According to HSE06 on r2SCAN geometries, an O atom (bonded to 1 In, 1 Ga and 1 Zn; 3.31 Å from the defect) at an O vacancy (charge 0; the missing O was bonded to 2 In, 1 Ga and 1 Zn; nearest metals Zn at 1.5 Å, In at 1.9 Å, Ga at 2.1 Å, In at 3.0 Å and Ga at 3.6 Å) in amorphous InGaZnO4 (cooled at 3 K/ps) (remark: such values missed their lab check; a learned potential made the glass; includes a lasting rearrangement of the glass) has a ¹⁷O quadrupolar coupling constant C_Q of 4.69 MHz.